First-principles data

r2SCAN+rVV10 run on carbon diselenide (CSe₂) in P4₂/mnm, optimized under 4 GPa with P41212 as input finished: H − H(P42/mnm) = 2.31 meV per atom
r2SCAN+rVV10 run on CTe2 in P41212, at 2 GPa finished: H − H(P42/mnm) = -260.2 meV per atom
DFT (LDA) run on RhIn₃ in Cmcm, P = 4 GPa (remark: doubtful: it includes the strain energy of another functional's geometry) finished: H − H(P42/mnm) = -22.76 meV per atom